Ru(chd)(CO)3 adsorbed on Al/Ru-terminated RuAl(110) (chd: 1,3-cyclohexadiene) was studied in RPBE//rev-vdW-DF2 (remark: the same calculation in rev-vdW-DF2 missed its lab check), where its adsorption energy, with more negative values meaning stronger binding equals -1.34 eV and its reaction energy to form it from solid ruthenium and gaseous CH4, H2O and H2 equals 11.65 eV.
Within PW6B95-D3(BJ)//ωB97X-D3(BJ), the homogeneous gas reaction in which TaF5 and BBr3 swap ligands to yield TaBrF4 and BBr2F (remark: not checked against measurements; part of the path wasn't followed, so the barrier may be higher) is found to have a Δ‡H at 298 K referenced to the separated reactants (singlet reaction path) of -8.2 kJ/mol.
Within optB86b-vdW on r2SCAN geometries, Os on Si's site in NbSi2 (space group P6222) (remark: not checked against measurements) is found to have a solution energy of Os relative to bulk Os and bulk Si of 2.24 eV.
ZrCp(NMe2)3 adsorbed on the bare Al(111) surface (adsorbed as the whole molecule, 0.91 per square nanometre) was studied in rev-vdW-DF2 (remark: partly dissociated, with a bond stretched by over 18%), where its shortest bond length between an N atom of the adsorbate and an Al atom of the surface equals 1.98 Å.
Ti on the Al site complexed with Zr on the Al site in aluminum nitride (charge +1, spin 1/2, about Cs symmetry, nucleus: Zr with 5 N at 2.03 to 2.87 Å, part of the defect, 3.12 Å from the atom with the most spin) was studied in PBEsol on HSE06 geometries (remark: hardly checked against measurements for such a metal; the isotropic part is numerically unsure by about 3 MHz; the isotropic part lacks core polarization), where its a_iso(⁹¹Zr) equals 12.7 MHz.
Within LAK on r2SCAN geometries, an O atom (bonded to 2 In, 1 Ga and 1 Zn; 2.96 Å from the defect) at an O vacancy holding one H (charge +1; as H on metal; the missing O was bonded to 3 In and 1 Zn; nearest metals In at 2.2 Å, In at 2.5 Å, Zn at 2.5 Å, In at 2.5 Å and In at 3.0 Å) in a-In–Ga–Zn–O with cation ratio In:Ga:Zn = 1:3:6 (remark: such values missed their lab check; a learned potential made the glass) is found to have an oxygen-17 quadrupolar coupling C_Q of 1.82 MHz.
Within DD-PBE0 on HSE06 geometries, La on Hf's site next to Ti on Hf's site in HfZrO4 (space group Pc) (polar orthorhombic phase, Hf and Zr in alternate (001) planes, charge 0, spin 1/2, about C1 symmetry, nucleus: Ti with 7 O at 1.86 to 2.40 Å, part of the defect, 2.16 Å from the atom with the most spin) (remark: not checked against measurements; a lower, rearranged state exists) is found to have an e²qQ/h of ⁴⁷Ti of 38.8 MHz.
An ordered monolayer of the carboxylic acid C13H26O2 (R-COOH → RCOO* + ½ H2, R = dodecyl) on clean rhenium (0001) surface was studied in rev-vdW-DF2 (remark: not checked against measurements; a small difference, which magnifies errors), where its reaction energy per additional molecule as coverage goes from 3.81 to 4.36 nm⁻² (negative if favourable) equals -2.4 eV and its reaction energy per additional molecule as coverage goes from 4.36 to 5.08 nm⁻² (negative if favourable) equals -2.0 eV.
Within r2SCAN+rVV10, a surface Pt atom (bonded to 9 Pt, and to 2 C of the adsorbate; 0.1 Å above the adsorbate-free surface's top heavy atom; one of 2 alike) beside intact adsorbed pyridine on bare Pt(111) (coverage 0.94 per nm²) is found to have a d_min(Pt–Pt) of 2.70 Å, a length of the longest platinum–platinum bond of 3.07 Å, a minimum substrate–adsorbate bond length d(Pt–C) of 2.19 Å and a largest Pt(surface)–C(adsorbate) bond distance of 2.20 Å.
the reaction in water in which H2O2, acting with NH3, oxidizes the Ge–Si bond of GeH(SiH3)(OH)-SiH3 (a molecular model of SiGe) (3 extra explicit H2O, preassociated etchant at 1 mol/L, multistep oxidation) was studied in r2SCAN-D4/SMD//B3LYP-D4 (remark: this method missed its lab check), where its Gibbs free energy of association of the separated reactants into the reactant complex at 25 °C equals 18.9 kJ/mol, its ΔG‡(TS1) vs. separated reactants (Si–O formation + H transfer, 25 °C) equals 44.8 kJ/mol, its ΔG (separated reactants → intermediate, bond uncleaved, T = 25 °C) equals 34.3 kJ/mol, its Gibbs energy of the second transition state relative to the separated reactants (Ge-O forms, Ge-Si breaks, O-O breaks and 2 H transfers, 25 °C) equals 28.2 kJ/mol and its relative free energy of the product complex (PC) at 25 °C, with the sum of the isolated reactants set to zero equals -423.4 kJ/mol.
Within r2SCAN on r2SCAN+rVV10 geometries, an O atom (in a molecule with no bond to the surface; bonded to C; one of 6 alike) of intact adsorbed Mo(CO)6 on am-HfO2 with a surface OH concentration of 6.7 per nm² (coverage = 0.84/nm2) (remark: one small patch, and a learned potential made the glass) is found to have an O Bader charge (ground state) of -1.17 e, a final-state Bader charge of O, including the core-hole charge of -0.71 e, an extra electrons in the adsorbate's Bader volumes with the core hole relative to the ground state (overestimate of charge transfer) of 0.05 and a peak-to-peak variation of the initial-state oxygen 1s shift among like atoms of 0.20 eV.
Within DFT-HSE06, F_i near the a-HfO2/a-In3GaZn2O8 interface (amorphous HfO2 layer, 0.6 Å away from interface 2, bonded to 1 hafnium atom(s) when the charge is +1 and 2 when it is -1) (remark: one site in one model; a metastable level; includes a wider rearrangement of the stack; involves a charge at which the stack's own anions bond to each other; not converged with the cell's size; this method missed its lab check) is found to have a Fermi level above the amorphous In3GaZn2O8 VBM at which charge states +1 and 0 have equal formation energy of 1.61 eV, a depth of the (+1/0) defect level below the conduction band edge of amorphous In3GaZn2O8 of 0.65 eV, a Fermi level above the amorphous HfO2 VBM at which charge states +1 and 0 have equal formation energy of 1.57 eV and a depth of the (+1/0) defect level below the conduction band edge of amorphous HfO2 of 3.99 eV.
Within r2SCAN+rVV10//rev-vdW-DF2, the reaction AlH(CH3)2* → Al(CH3)2* + H* on Al-terminated γ-TiAl(110) precovered with 7.3 I per nm² (surface cell area 1.37 nm²) (remark: this method puts whole depositions too far uphill; the surface itself rearranges; the layer rearranges into a lower form than its reference; an adsorbed state may be short-lived; the layer has a lower arrangement that the search missed; the search may have missed a lower arrangement of the layer; may include a further rebuilding of the surface; the slab's lower magnetic state isn't used) is found to have a reaction energy for separately adsorbed reactants and products of -1.01 eV.
Within r2SCAN+rVV10, a surface Si atom (bonded to 3 N, and to C of the adsorbate; 0.2 Å below the adsorbate-free surface's top heavy atom) beside reacted Ta(NMe2)5 (split into C8H23N4Ta (on N and Si), H (on N) and C2H6N (on Si)) on bare (0001) face of beta-Si3N4 (coverage = 0.67/nm2) (remark: the surface is metastable, as it has a lower form; other products may be lower) is found to have a shortest Si-N bond distance of 1.65 Å, a d_max(Si–N) of 1.85 Å and an interatomic distance of the Si-C bond (substrate to adsorbate) of 1.87 Å.
the aqueous cleavage of the Si-H bond of Si(OSiH3)(SiH3)2-H (a cluster model of silicon's native oxide) by F⁻ with NH4⁺ (3 additional explicit water molecules, 1 M preassociated etchant, associative pathway) was studied in B3LYP-D4/C-PCM (remark: this method missed its lab check), where its rise in G at 25 °C evaluated between the same two points as the ωB97M-V barrier equals 88.4 kJ/mol.
TaN (WC-type), (10-11) twin boundary, Si on Ta site (one solute per 0.90 nm² of boundary area) was studied in RPBE (remark: not checked against measurements), where its Rice-Wang change in cleavage work per impurity atom (negative when embrittling), impurity at its minimum-energy site on either cleaved surface equals -2.52 eV.
Within DFT-HSE06, Be on the Ga site complexed with F on the O site in beta-gallium(III) oxide (space group C2/m) (charge +1, spin 1/2, on the Ga site with 4 O at a mean 1.84 Å and the O site with 3 Ga at a mean 1.91 Å, about C1 symmetry, nucleus: O with 1 Be at 1.74 Å and 2 Ga at 1.93 to 2.13 Å, with the most spin) is found to have an isotropic hyperfine interaction with the oxygen-17 nucleus of -66.9 MHz, an anisotropic ¹⁷O hyperfine coupling constant b (A∥ = a + 2b) of -117 MHz, a ¹⁷O quadrupolar coupling constant C_Q of -10.3 MHz, a nuclear quadrupole coupling asymmetry η of 0.21, a Voronoi spin population of the atom of 0.754 electrons and a l = 0 projected spin population in the atom's PAW sphere of 0.014 electrons.
Within DFT-r2SCAN, Ar interstitial migration in gallium(III) arsenide (path: the lowest for long-range travel, charge 0) (remark: this method missed its lab check) is found to have a migration barrier at a hydrostatic volumetric strain of -1.5% of 1.038 eV, a migration barrier at a hydrostatic volumetric strain of +1.5% of 0.973 eV, a migration energy at -2% biaxial strain in the (001) plane for the most favorable orientation of 1.033 eV, a migration energy at +2% biaxial strain in the (001) plane for the most favorable orientation of 0.916 eV, an E_m under [110] uniaxial stress at -1% strain (most favourable orientation) of 0.968 eV and an E_m under [110] uniaxial stress at +1% strain (most favourable orientation) of 0.946 eV.
Within r2SCAN+rVV10, an NbOI2-type monolayer of NbOBr2 (at +2% strain along the halogen-bridged axis with the other axis held, relaxed from a polar start) (remark: not checked against measurements) is found to have a distance from 6-fold coordinated niobium to the nearest oxygen atom of 1.82 Å, a d_max(Nb–O) for 6-coordinated Nb of 2.05 Å, a distance from 6-fold coordinated niobium to the nearest bromine atom of 2.59 Å and a d_max(Nb–Br) for 6-coordinated Nb of 2.70 Å.
The etch step (*O)3Si(NH2) + H2O(g) → (*O)2Si(NH2)(OH) + *OH (H2O breaking the Si-O back bond) on α-cristobalite SiO2(101) with 4.9 NH2 per nm² (1.63 nm² surface cell) was studied in transition-state theory on HSE06-D3(BJ)//r2SCAN+rVV10 with a ωB97M-V cluster correction (remark: r2SCAN+rVV10 missed its lab check on barriers; the surface is metastable, as it has a lower form), where its log10(r/s⁻¹) for barrier crossing per vacant site from the gas at 1 Torr and 25 °C equals -19.7, its log10(r/s⁻¹) for barrier crossing per vacant site from the gas at 1 Torr and 250 °C equals -10.5, its log10(r/s⁻¹) for barrier crossing per vacant site from the gas at 1 Torr and 600 °C equals -5.5, its log10(k/s⁻¹) for barrier crossing from the adsorbed state at 25 °C equals -16.9, its log10(k/s⁻¹) for barrier crossing from the adsorbed state at 250 °C equals -4.7 and its log10(k/s⁻¹) for barrier crossing from the adsorbed state at 600 °C equals 1.7.
Within DFT-r2SCAN, an O atom (bonded to 2 Ga and 1 Zn; 3.21 Å from the defect) at interstitial H (charge -1; as H on metal; nearest metals Ga at 1.7 Å, Zn at 1.8 Å, Zn at 2.3 Å, Ga at 2.4 Å and Ga at 3.5 Å) in amorphous In-Ga-Zn oxide (In:Ga:Zn = 1:1:2) (remark: not checked against measurements; a learned potential made the glass; usually not the lowest form at this charge; without the cell's charged background, about 0.2 eV higher per unit of positive charge; with the core hole its sign may differ) is found to have a ΔE_B(O 1s, initial state) with respect to the pristine-film O average of -0.04 eV and a change in the atom's initial-state O 1s binding energy on introducing the defect of 0.13 eV.
C substituting for Si close to the interface between Al2O3 and 4H-SiC(0001) (3-C, 1-O bonded site 1.0 Å into 4H-SiC from interface 1, Si face (0001) against Al2O3) was studied in DFT-HSE06 (remark: one site in one model), where its net spin magnetic moment in charge state 0 equals 0.00 Bohr magnetons, its closest-neighbor bond length of the C atom, to O, charge state 0 equals 1.422 Å and its Q(C) from IAO analysis, charge state 0 equals 0.29 e.
The etch step (*Si)SiCl3 + HCl(g) → *SiH + SiCl4(g) (HCl breaking the last Si-Si back bond; once the site has reacted with 2 HCl) on (100) surface of Si0.5Ge0.5 in the 2×1 reconstruction with one Cl at each end of every dimer (1.22 nm² cell, at the silicon atom that initially has bonds of 2.04, 2.04 and 2.04 Å to chlorine and 2.38 Å to silicon and loses the 2.38 Å bond) was studied in transition-state theory on rev-vdW-DF2//r2SCAN+rVV10 (remark: r2SCAN+rVV10 missed its lab check on barriers; a higher saddle may lie on the way; a lower path may exist; includes the strain of a crowded layer; one random arrangement of the alloy), where its log10(r/s⁻¹) for barrier crossing per vacant site from the gas at 1 Torr and 25 °C equals -22.2, its log10(r/s⁻¹) for barrier crossing per vacant site from the gas at 1 Torr and 250 °C equals -11.4, its log10(r/s⁻¹) for barrier crossing per vacant site from the gas at 1 Torr and 600 °C equals -5.5, its log10(k/s⁻¹) for barrier crossing from the adsorbed state at 25 °C equals -15.7 and its log10(k/s⁻¹) for barrier crossing from the adsorbed state at 250 °C equals -4.1.
Within DFT-r2SCAN, Al on the Ga site complexed with a N interstitial in gallium(III) nitride (lowest-energy configuration for each charge state) (remark: not checked against measurements) is found to have a (−1/0) acceptor level above the valence band of 1.85 eV, a dε(0/-1)/dP, referenced to the VBM of 2 meV/GPa and a rate of change with pressure of E_C − E_T for the (0/-1) level of 33 meV/GPa.